Computed values

| compound | method | remark | result | expt. |
|---|---|---|---|---|
| Fd$\bar{3}$m Ge (100) on top of P4mm BaTiO$_{3}$ (100) | r2SCAN+rVV10 with HSE06 band edges | - | valence-band edge of Ge above that of BaTiO$_{3}$ 3.16 eV; conduction-band edge of Ge above that of BaTiO$_{3}$ 0.544 eV | the interface of Ge with BaTiO3: conduction band offset 0.1 eV (in size, approximate; epitaxial a-axis film on Ge with half-monolayer Sr template) |
| R3m InSe (0001) on top of I$\bar{4}$2d AgInS$_{2}$ (101) | r2SCAN+rVV10 with HSE06 band edges | - | valence-band edge of InSe above that of AgInS$_{2}$ 0.402 eV; conduction-band edge of InSe above that of AgInS$_{2}$ 0.0723 eV | - |
| F$\bar{4}$3m AlP (110) on top of P2$_{1}$/m Bi$_{2}$In$_{4}$S$_{9}$ (100) | r2SCAN+rVV10 with HSE06 band edges | - | valence-band edge of AlP above that of Bi$_{2}$In$_{4}$S$_{9}$ 1.67 eV; conduction-band edge of AlP above that of Bi$_{2}$In$_{4}$S$_{9}$ 1.63 eV | - |
| Ibam SiSe$_{2}$ (100) on top of P4$_{2}$/m La$_{2}$Pd$_{2}$O$_{5}$ (110) | r2SCAN+rVV10 with HSE06 band edges | - | valence-band edge of SiSe$_{2}$ above that of La$_{2}$Pd$_{2}$O$_{5}$ -1.75 eV; conduction-band edge of SiSe$_{2}$ above that of La$_{2}$Pd$_{2}$O$_{5}$ -1.96 eV | - |
| Cmc2$_{1}$ Rb$_{2}$Se$_{3}$ (010) on top of Fd$\bar{3}$m Si (110), fit 3 | r2SCAN+rVV10 with HSE06 band edges | - | valence-band edge of Rb$_{2}$Se$_{3}$ above that of Si -1.07 eV; conduction-band edge of Rb$_{2}$Se$_{3}$ above that of Si -0.638 eV | - |
| R$\bar{3}$m Ba$_{3}$Nb$_{2}$O$_{8}$ (0001) on top of R$\bar{3}$m RbDyO$_{2}$ (0001) | r2SCAN+rVV10 with HSE06 band edges | 4f levels left out | valence-band edge of Ba$_{3}$Nb$_{2}$O$_{8}$ above that of RbDyO$_{2}$ -1.72 eV; conduction-band edge of Ba$_{3}$Nb$_{2}$O$_{8}$ above that of RbDyO$_{2}$ -0.570 eV | - |
| Pca2$_{1}$ ZrO$_{2}$ (110) on top of Pm$\bar{3}$m K$_{3}$AuO (110) | r2SCAN+rVV10 with HSE06 band edges | - | valence-band edge of ZrO$_{2}$ above that of K$_{3}$AuO -0.713 eV; conduction-band edge of ZrO$_{2}$ above that of K$_{3}$AuO 3.38 eV | - |
| Pnma BaBr$_{2}$ (001) on top of P6$_{3}$/mmc WS$_{2}$ (0001) | r2SCAN+rVV10 with HSE06 band edges | - | valence-band edge of BaBr$_{2}$ above that of WS$_{2}$ -0.865 eV; conduction-band edge of BaBr$_{2}$ above that of WS$_{2}$ 2.82 eV | - |
| Pm$\bar{3}$m KMnF$_{3}$ (100) on top of F$\bar{4}$3m InP (100) | r2SCAN+rVV10 with HSE06 band edges | - | valence-band edge of KMnF$_{3}$ above that of InP -1.20 eV; conduction-band edge of KMnF$_{3}$ above that of InP 2.50 eV | - |
| I$\bar{4}$ ZnIn$_{2}$Se$_{4}$ (100) on top of Fd$\bar{3}$m Ge (100) | r2SCAN+rVV10 with HSE06 band edges | - | valence-band edge of ZnIn$_{2}$Se$_{4}$ above that of Ge -1.39 eV; conduction-band edge of ZnIn$_{2}$Se$_{4}$ above that of Ge -0.249 eV | - |
| Pmn2$_{1}$ Ag$_{3}$PSe$_{4}$ (010) on top of F$\bar{4}$3m GaAs (111)A, fit 2 | r2SCAN+rVV10 with HSE06 band edges | - | valence-band edge of Ag$_{3}$PSe$_{4}$ above that of GaAs -0.792 eV; conduction-band edge of Ag$_{3}$PSe$_{4}$ above that of GaAs -0.770 eV | - |
| P6$_{3}$mc CdBr$_{2}$ (0001) [4H polytype] on top of I4/mcm TlInSe$_{2}$ (100) | r2SCAN+rVV10 with HSE06 band edges | - | valence-band edge of CdBr$_{2}$ above that of TlInSe$_{2}$ -2.16 eV; conduction-band edge of CdBr$_{2}$ above that of TlInSe$_{2}$ 0.780 eV | - |
| Pa$\bar{3}$ RuSe$_{2}$ (100) on top of Pm$\bar{3}$m SrZrO$_{3}$ (100) | r2SCAN+rVV10 with HSE06 band edges | - | valence-band edge of RuSe$_{2}$ above that of SrZrO$_{3}$ 0.940 eV; conduction-band edge of RuSe$_{2}$ above that of SrZrO$_{3}$ -2.68 eV | - |
| Pa$\bar{3}$ MgTe$_{2}$ (100) on top of Fm$\bar{3}$m Rb$_{2}$SnCl$_{6}$ (100) | r2SCAN+rVV10 with HSE06 band edges | - | valence-band edge of MgTe$_{2}$ above that of Rb$_{2}$SnCl$_{6}$ 2.60 eV; conduction-band edge of MgTe$_{2}$ above that of Rb$_{2}$SnCl$_{6}$ 0.566 eV | - |
| Fm$\bar{3}$m LiF (100) on top of I4/mmm Bi$_{2}$O$_{2}$Te (112) | r2SCAN+rVV10 with HSE06 band edges | - | valence-band edge of LiF above that of Bi$_{2}$O$_{2}$Te -5.20 eV; conduction-band edge of LiF above that of Bi$_{2}$O$_{2}$Te 6.45 eV | - |
| Cmc21 Al4CO4(110) on Fd-3m Ge(111) | r2SCAN+rVV10 with HSE06 band edges | - | valence-band edge of Al$_{4}$CO$_{4}$ above that of Ge -2.55 eV; conduction-band edge of Al$_{4}$CO$_{4}$ above that of Ge 1.99 eV | - |
| Pm$\bar{3}$m CsBr (110) on top of P6$_{3}$/mmc WSe$_{2}$ (0001) | r2SCAN+rVV10 with HSE06 band edges | - | valence-band edge of CsBr above that of WSe$_{2}$ -1.17 eV; conduction-band edge of CsBr above that of WSe$_{2}$ 2.98 eV | - |
| Fm$\bar{3}$m LiF (100) on top of C2/m Gd$_{3}$BiO$_{3}$ (100) | r2SCAN+rVV10 with HSE06 band edges | 4f levels left out | valence-band edge of LiF above that of Gd$_{3}$BiO$_{3}$ -8.17 eV; conduction-band edge of LiF above that of Gd$_{3}$BiO$_{3}$ 3.05 eV | - |
| F$\bar{4}$3m GaAs (110) on top of I4$_{1}$/a BaMoO$_{4}$ (001), fit 2 | r2SCAN+rVV10 with HSE06 band edges | - | valence-band edge of GaAs above that of BaMoO$_{4}$ 3.97 eV; conduction-band edge of GaAs above that of BaMoO$_{4}$ -0.245 eV | - |
| Cc Cu2SiS3(010) on Pm-3m ScF3(110) | r2SCAN+rVV10 with HSE06 band edges | - | valence-band edge of Cu$_{2}$SiS$_{3}$ above that of ScF$_{3}$ 6.22 eV; conduction-band edge of Cu$_{2}$SiS$_{3}$ above that of ScF$_{3}$ -0.0662 eV | - |
| P$\bar{4}$2$_{1}$m AgYTe$_{2}$ (001) on top of I4$_{1}$/a ZrGeO$_{4}$ (001) | r2SCAN+rVV10 with HSE06 band edges | - | valence-band edge of AgYTe$_{2}$ above that of ZrGeO$_{4}$ 3.97 eV; conduction-band edge of AgYTe$_{2}$ above that of ZrGeO$_{4}$ -0.416 eV | - |
| R$\bar{3}$c NdAlO$_{3}$ (11$\bar{2}$0) on top of I$\bar{4}$2d CuGaS$_{2}$ (110) | r2SCAN+rVV10 with HSE06 band edges | 4f levels left out | valence-band edge of NdAlO$_{3}$ above that of CuGaS$_{2}$ -3.00 eV; conduction-band edge of NdAlO$_{3}$ above that of CuGaS$_{2}$ 0.496 eV | - |
| I$\bar{4}$2m Zr$_{3}$GeO$_{8}$ (001) on top of I$\bar{4}$2m NiSi$_{3}$P$_{4}$ (102) | r2SCAN+rVV10 with HSE06 band edges | - | valence-band edge of Zr$_{3}$GeO$_{8}$ above that of NiSi$_{3}$P$_{4}$ -4.33 eV; conduction-band edge of Zr$_{3}$GeO$_{8}$ above that of NiSi$_{3}$P$_{4}$ 0.476 eV | - |
| P6$_{3}$mc ZnO (10$\bar{1}$0) on top of Fm$\bar{3}$m HfO$_{2}$ (111) | r2SCAN+rVV10 with HSE06 band edges | - | valence-band edge of ZnO above that of HfO$_{2}$ 0.335 eV; conduction-band edge of ZnO above that of HfO$_{2}$ -2.58 eV | the interface of HfO2 with ZnO: conduction band offset 2.29 eV (HfO2's edge is the higher) |